{"formula": "interface model 3 of SiO₂ on Si(001)", "case": "Si dangling bond (backed by three Si, a centre of the Pb family) near the interface, 0.9 Å into the Si from interface 1, total charge 0, reaction: Si-H + HF → Si-F + H2", "xc": "HSE06", "remark": "one path at one site in one model; not checked against measurements", "energy of the initial state relative to the neutral passivated site alone and HF in the gas [eV]": -0.15, "energy of the transition state relative to the neutral passivated site alone and HF in the gas [eV]": 1.47, "reaction energy from separated reactants to separated products [eV]": -0.76}
{"formula": "a Si dangling bond (backed by two Si and one O) near the interface of HfSiO4 on Si(001)", "case": "0.7 Å into the Si from interface 1, the upper (001) face of Si against HfSiO4, total charge 0, reaction: Si-H + HF → Si-F + H2", "xc": "HSE06", "remark": "one path at one site in one model; not checked against measurements", "energy of the initial state relative to the neutral passivated site alone and HF in the gas [eV]": 0.24, "energy of the transition state relative to the neutral passivated site alone and HF in the gas [eV]": 0.86, "energy of the final state relative to the neutral passivated site alone and HF in the gas [eV]": -0.74, "reaction energy from separated reactants to separated products [eV]": -1.07}
{"formula": "Ge3≡Ge• dangling bond near the HfO₂/Ge(001) interface", "case": "0.7 Å into the Ge from interface 2, the lower (001) face of Ge against HfO2, total charge 0, reaction: Ge-H + HF → Ge-F + H2", "xc": "r2SCAN", "remark": "one path at one site in one model; an end point may not be fully relaxed; the path dips below its start; not checked against measurements", "energy of the initial state relative to the neutral passivated site alone and HF in the gas [eV]": -0.77}